DFT-LDA predicts that BaSrPb2Sb2O (Imm2, orthorhombic) (remark: doubtful: the cell and its end members may not have kept one structure) has a formation energy referenced to the I4mm phases of BaSr3Sb2O and BaPb3Sb2O of -42.88 meV atom⁻¹.